Within PET-MAD-S 1.6 (machine-learned potential), InBSb2 in R3m (remark: without LO-TO splitting) is found to have a highest zone-center phonon of 543 cm⁻¹.
Within LDA, In3GaAs3Bi in Amm2 is found to have a formation energy of -0.10 eV per atom.
Within PBE, HfTa2W2Cr in C2/m is found to have a density of states within about 0.2 eV of the Fermi level of 0.465 states/eV per atom.
MnZnCo4S8 in F-43m was studied in PET-OMat-S (machine-learned potential), where its volume equals 16.0 Å³ per atom.